r2SCAN+U gives FrMoF6 [Immm, orthorhombic] a net magnetic moment of 0.12 μB per atom. r2SCAN meta-GGA gives ordered Ba0.8Ca0.2ZrO3 [Cmmm, orthorhombic] a formation energy of -3.55 eV per atom. r2SCAN meta-GGA gives L10 manganese aluminum a plasma frequency of 4.15 eV, a rms Fermi velocity of 5.04 ×10⁵ m/s, a resistivity times mean free path of 15.2 ×10⁻¹⁶ Ω m², a lowest plasma frequency of 3.32 eV, a highest plasma frequency of 5.44 eV and a resistivity times mean free path along best axis of 9.35 ×10⁻¹⁶ Ω m². r2SCAN+U+rVV10 predicts that Mn3Sb5O9I3 [P-1, triclinic] has a mean Bader charge (Mn) of 1.49 e, a mean Bader charge (Sb) of 1.88 e, a mean Bader charge (O) of -1.33 e and a mean Bader charge (I) of -0.62 e. r2SCAN meta-GGA gives CaCl3F12 [R3c, rhombohedral] a resistivity times mean free path along worst axis of 231 ×10⁻¹⁶ Ω m² and a spin polarisation of current of -100 %. r2SCAN meta-GGA predicts that Ti6N [P-31m, trigonal] has an absorption of a small sphere in water (400 to 700 nm) of 14 μm²/μm³ and an absorption of a small sphere in water (700 to 1350 nm) of 4.1 μm²/μm³. r2SCAN meta-GGA predicts that Ti3Pt7 [C2/m] has a mean Bader charge (Ti) of 1.65 e and a mean Bader charge (Pt) of -0.71 e. HSE06 hybrid DFT predicts that Ba3Ti2O6 [I4/mmm, tetragonal] has a calculated band gap of 0.00 eV.